zinc-blende AlAs, Fᵢ center, charge state -1 by PBEsol -> distance from F to Al (the 2 nearest Al) 1.99 Å, stretching force constant between F and Al (the 2 nearest Al) 1.0 eV/Å², distance from F to Al (the 3rd to 4th nearest Al) 2.60 Å, stretching force constant between F and Al (the 3rd to 4th nearest Al) -1.0 eV/Å², distance from F to As (the nearest As) 2.81 Å, stretching force constant between F and As (the nearest As) 2.8 eV/Å²